First-principles data

GaF3(01-12) at its fivefold site, top Ga atom (originally bonded to 5 F) carrying 2 tfac (the surface has 2 F fewer; tfac = trifluoroacetylacetonate), 2.01 nm² cell by r²SCAN+rVV10 (remark: a state may be metastable) -> Bader charge of the Ga atom 2.22 e, total Bader charge of the ligands -1.25 e, outward displacement of the Ga atom 0.33 Å, length of the Ga atom's shortest bond to the surface 1.87 Å, number of the Ga atom's remaining bonds to the surface 4
ordered Mg0.75Cd0.25Te (P-43m), Ga at the Mg position, chemically ordered alloy by r²SCAN+rVV10 (remark: this charge state isn't settled) -> Bader charge of the Ga atom (defect charge +1) 0.77 e, Bader charge of the Ga atom (defect charge -1) 0.26 e